DFT results

With PET-OMat-S (machine-learned potential), we obtain for MnGa2 (space group P4/mmm) a wavenumber of the lowest-lying optical phonon at the Brillouin zone centre (negative if imaginary) of 121.2 cm-1.